First-principles data

formula	space group	case	method	electron affinity [eV]
gadolinium vanadate (GdVO₄)	-	(100) film, about 7 Å thick, with S for the outermost O	HSE06	4.4
In3Ga2PAs4	Cm	(010) surface, 4.2 Å film	optPBE-vdW	3.7
Fr2RbSb	P63/mmc	(0001) surface, 18.0 Å film	HSE06	1.6
MgZn2Se3	I-4m2	(100) surface, 6.1 Å film	HSE06	3.3